In experiments on NbC (Fm-3m), the cohesive energy is 8.25 eV per atom (NaCl type).
Q: What does r²SCAN give for rock-salt niobium carbide?
A: The crystal cohesive energy is 7.65 eV atom⁻¹.